Task: estimate the ωB97M-V/SMD//B3LYP-D4 with no outer waters result for the aqueous [VOF2(H2O)3]⁺ ion (distorted octahedral singlet complex).
Answer: V–F Wiberg bond index 0.80, WBI(V–O_oxo) 2.21, lowest Wiberg index between vanadium and an aqua ligand 0.18 and highest Wiberg bond index (WBI) between V and a coordinated water molecule 0.36

Task: estimate the rev-vdW-DF2 result for Al_Sn defect in a free-standing 1T-SnS2 monolayer (remark: a carrier spreads over the cell; its spin or shape changed in this method; not checked against measurements).
Answer: formation energy when neutral (from fcc Al and α-Sn) -0.36 eV

Q: What does DD-PBE0 give for amorphous gallium zinc oxide (5:1 Ga:Zn) with one O replaced by N (site: O, original bonds: O–Ga 1.84 Å, O–Ga 1.86 Å, O–Zn 2.03 Å) (remark: a learned potential made the glass; not checked against measurements, and a related check on crystals missed; a single hole may be bound too weakly; one site in one model)?
A: The correlation energy U including structural relaxation is 0.22 eV.

Q: What does ωB97M-V//ωB97X-D3(BJ) give for the gas-phase dissociative ionization e⁻ + AlCl3(NMe3) → AlCl3⁺ + NMe3 + 2 e⁻ (remark: not checked against measurements)?
A: The 0 K thermochemical limit for the reaction is 13.27 eV.

Task: estimate the HSE06 result for Ge on Si's site next to N on Si's site in diamond cubic Si (Fd-3m) (in its lowest form at each charge).
Answer: (0/-) charge transition level above the VBM 0.87 eV, pressure coefficient of ε(0/-1) − E_V -17 meV/GPa and d[E_C − ε(0/-1)]/dP -1 meV/GPa

Task: estimate the harmonic transition-state theory on r2SCAN+rVV10//rev-vdW-DF2 result for H2O2_ad → 2 OH_ad on Rh(111) (remark: the same calculation in rev-vdW-DF2 missed its lab check on barriers; the saddle is mainly another motion than the bond's breaking; the slab's lower magnetic state isn't used).
Answer: log10 k_fwd (s⁻¹) at 200 °C 12.0, log10 k_fwd (s⁻¹) at 300 °C 12.0, log10 k_fwd (s⁻¹) at 400 °C 12.1, log10 of the reverse rate constant in s⁻¹ at 300 °C, per site at unit coverages -15.2 and log10 of the reactive sticking coefficient at 300 °C 0.0

Task: estimate the harmonic transition-state theory on r2SCAN+rVV10//rev-vdW-DF2 result for the reaction MoO(OH)* → MoO2* + H* on Mo(110) (remark: the same calculation in rev-vdW-DF2 missed its lab check on barriers).
Answer: log10 k_fwd (s⁻¹) at 200 °C 7.1, log10 k_fwd (s⁻¹) at 300 °C 8.1, log10 k_fwd (s⁻¹) at 400 °C 8.9 and log10 of the reverse rate constant in s⁻¹ at 300 °C, per site at unit coverages -1.7

Q: What does HSE06 on r2SCAN geometries give for a single interstitial Cu atom in a-WO3 (q = +2, mean over supercells) (remark: not checked against measurements; a learned potential made the glass; a lower path may be missing)?
A: The barrier to diffuse 10 Å from its lowest-energy site is 2.13 eV.

Task: estimate the HISS result for interstitial H in amorphous In-Ga-Zn-O with an In:Ga:Zn atomic ratio of 1:2:1 (site mean) (remark: a learned potential made the glass; not checked against measurements; some of its traps are shallow in r2SCAN, and may ionise in a larger cell).
Answer: ΔE(hydride → OH beside 2 trapped e⁻, q = -1) -0.13 eV

Q: What does r2SCAN with a full core hole give for the O atom (of those within 4 Å) whose 1s level changes most at an O vacancy (charge +2) in amorphous InGaZnO4 (remark: such values missed their lab check; a learned potential made the glass; some sites include a lasting rearrangement of the glass)?
A: The average oxygen K-edge X-ray absorption threshold of 64 sites, taken where the cross section reaches 0.25 Mb with 1 eV broadening and calibration against the measured peak of ZnO is 531.90 eV, the photon energy at which the O K-edge absorption cross-section rises to 0.25 Mb (lowest of 64 sites, 1 eV broadening, calibrated on the experimental ZnO peak) is 531.01 eV, the upper end of the range of oxygen K-edge onsets across 64 sites (defined at 0.25 Mb, 1 eV spectral broadening, energy axis calibrated with the measured ZnO peak) is 532.91 eV, the spread (1 s.d.) of the X-ray absorption onset at the oxygen K edge among 64 sites is 0.44 eV, the onset energy of oxygen K-shell absorption (0.25 Mb crossing, 1 eV spectral broadening, calibrated with the measured ZnO peak, average of the 3 atoms with bonds to 2 Ga and 2 Zn) is 532.07 eV and the onset energy of oxygen K-shell absorption (0.25 Mb crossing, 1 eV spectral broadening, calibrated with the measured ZnO peak, average of the 4 atoms with bonds to 2 In and 1 Ga) is 531.50 eV.

Task: estimate the r2SCAN result for a Zn atom (bonded to 4 O at 1.93 to 2.06 Å) in amorphous In-Ga-Zn-O (In:Ga:Zn = 1:1:2) (quenched sample no. 5, free of defects) (remark: such values missed their lab check; a learned potential made the glass).
Answer: C_Q(⁶⁷Zn) 16.8 MHz and quadrupolar asymmetry parameter η_Q 0.43

Task: estimate the r2SCAN+rVV10//rev-vdW-DF2 result for Ti(CH3)I3* → TiI3* + CH3* on Al-terminated Al3Ti(110) (remark: this method puts whole depositions too far uphill; may include the slab's own magnetism).
Answer: ΔE of reaction with adsorbates at infinite separation 0.17 eV

Task: estimate the r2SCAN+rVV10 result for the tetragonal polymorph of Hf0.5Zr0.5O2 (P42/nmc) with tin replacing 12.5% of the host cations (fully relaxed, single Hf14Zr14Sn4O64 SQS) (remark: not checked against measurements).
Answer: Hill average of the bulk modulus, K_H 176 GPa and isotropic aggregate shear modulus, (G_V + G_R)/2 58 GPa

Q: What does DD-PBE0 on HSE06 geometries give for the complex formed by B on the Si site and interstitial Cu in α-quartz SiO2 (charge +1, spin 1/2, about C1 symmetry, nucleus: Cu with 3 O at 1.84 to 2.00 Å and 1 B at 2.53 Å, part of the defect and with the most spin) (remark: not checked against measurements)?
A: The ⁶³Cu quadrupole coupling constant C_Q is 92.5 MHz.

Q: What does LAK on r2SCAN geometries give for Ge (Fd-3m) with In on 3.12% of the Ge sites (1.4×10²¹ cm⁻³) (periodic array of neutral dopants, at the undoped r2SCAN lattice, no spin-orbit coupling, conduction band edge taken at L) (remark: the same calculation in HSE06 missed its lab check)?
A: The calculated change in E_g on adding as many holes to the undoped host in jellium is 0.007 eV, the upward shift of the absorption onset energy (pristine host, same hole density, uniform neutralising background) is 0.881 eV, the hole optical mass in the jellium-doped pure host at equal carrier density is 0.329 m0 and the unscreened plasma energy of the pristine host with as many holes and a uniform compensating background charge is 2.39 eV.

Task: estimate the harmonic transition-state theory on r2SCAN+rVV10//rev-vdW-DF2 result for the reaction Ta(N(CH3)2)N* → Ta(N(CH3)2)* + N* on N-terminated ε-TaN(10-11) (remark: the same calculation in rev-vdW-DF2 missed its lab check on barriers; the saddle has no imaginary mode on a rigid slab).
Answer: log10 k_fwd (s⁻¹) at 200 °C -4.0, log10 k_fwd (s⁻¹) at 300 °C -1.1, log10 k_fwd (s⁻¹) at 400 °C 0.9 and log10 of the reverse rate constant in s⁻¹ at 300 °C, per site at unit coverages 8.2

Q: What does rev-vdW-DF2 give for H2O2_ad → 2 OH_ad on Ir(111) (remark: not checked against measurements)?
A: The ΔE of reaction with adsorbates at infinite separation is -2.38 eV.

Task: estimate the HSE06 result for interstitial H in C-type Y2O3 (charge 0, spin 1/2, about C3 symmetry, nucleus: Y with 6 O at 2.27 to 2.29 Å, 4.38 Å from the atom with the most spin, mean of 3 alike) (remark: this charge is never the stable one; the isotropic part lacks core polarization).
Answer: ⁸⁹Y hyperfine A-tensor eigenvalue of smallest magnitude -2.35 MHz, ⁸⁹Y HFC principal value (middle in magnitude) -2.37 MHz and ⁸⁹Y HFC principal value (largest in magnitude) -3.67 MHz

Q: What does r2SCAN ΔSCF on r2SCAN+rVV10 geometries give for a surface Si atom (bonded to 3 Ge, and to O of the adsorbate; level with the adsorbate-free surface's top heavy atom) beside reacted butanal (turned into C4H9O (with H from the slab, on Si)) on Si0.5Ge0.5(100)-(2×1), with one H on each dimer atom (coverage 0.82 per nm²) (remark: one random arrangement of the alloy; other products may be lower)?
A: The Si 2p3/2 core-level binding energy (CLBE, from the surface's pre-adsorption vacuum level, aligned to one measured peak) is 104.75 eV, the XPS chemical shift of Si 2p3/2 from the substrate component is 0.79 eV, the ΔBE_initial(Si 2p3/2) vs. substrate peak is 0.49 eV and the screening component of the substrate-referenced silicon 2p3/2 binding-energy shift is 0.30 eV.

Q: What does RPBE give for Pt(111)-supported Cu4 cluster (before reaction with the surface) (remark: the same calculation in r2SCAN+rVV10 missed its lab check)?
A: The energy of the heaped or upright form less the flat-lying form is 0.55 eV.

Q: What does scalar-relativistic CCSD(T) give for a free pair of neutral potassium and rhodium atoms (lowest electronic state found, classical scattering, repulsive part of the potential, vs. center-of-mass energy) (remark: not checked against measurements)?
A: The cross section for momentum transfer at an energy of 100 eV is 3.82 Å², the cross section for momentum transfer at an energy of 300 eV is 2.40 Å², the cross section for momentum transfer at an energy of 1000 eV is 1.32 Å² and the cross section for momentum transfer at an energy of 3000 eV is 0.648 Å².

Task: estimate the transition-state theory on ωB97M-V//r2SCAN+rVV10 result for isopropoxodimethylaluminium adsorbed on a full inhibitor layer of (dimethylamino)trimethylsilane (bound by SiMe3(NMe2) + H* → SiC3H9* + C2H7N; 2.7 per nm²) on a-Al2O3 slab with 7.2 surface OH per nm² (supercell area 1.11 nm², p_gas = 10 Pa) (remark: not checked against measurements; one patch of a glass that a learned potential made; the slab has a lower form; with estimated vibrations).
Answer: log10(equilibrium coverage) of the molecularly adsorbed species at 250 °C, as a fraction of sites and with reactions neglected -5.5

Q: What does DD-PBE0 on HSE06 geometries give for the complex formed by B on the C site and interstitial H in 4H-SiC (4H polytype, charge -1, spin 1/2, on the quasi-cubic site of C, about Cs symmetry, nucleus: Si with 1 H at 1.70 Å, 3 C at 1.87 to 1.89 Å and 1 B at 1.99 Å, 1.7 Å from the atom with the most spin) (remark: this charge is never the stable one; rough, as it's sensitive to the k-mesh; the isotropic part lacks core polarization)?
A: The Si-29 contact hyperfine constant is -127 MHz and the ²⁹Si dipolar hyperfine coupling T (A∥ = a_iso + 2T) is -3.56 MHz.

Task: estimate the ωB97M-V//ωB97X-D3(BJ) result for the gas-phase dissociative electron attachment e⁻ + IrCp(N2) → Ir(N2)⁻ + Cp (remark: not checked against measurements; far from the other functionals; a ground state's spin is unsure).
Answer: 0 K thermochemical limit for the reaction 2.71 eV